transition-state theory with Eckart tunneling on PBE0-D3(BJ)//ωB97X-D3(BJ) predicts that the gas-phase protolysis Pt(CH3)2(CO)2 + CH3CH2OH → Pt(CH3CH2O)(CH3)(CO)2 + CH4 (remark: the same calculation in ωB97M-V missed its lab check on rates) has a log10 of the rate constant in cm³ molecule⁻¹ s⁻¹ (100 °C, high-pressure limit) of -36.2, a log10 of the rate constant in cm³ molecule⁻¹ s⁻¹ (200 °C, high-pressure limit) of -32.0, a log10 of the rate constant in cm³ molecule⁻¹ s⁻¹ (300 °C, high-pressure limit) of -29.1 and a log10 of the rate constant in cm³ molecule⁻¹ s⁻¹ (400 °C, high-pressure limit) of -27.0.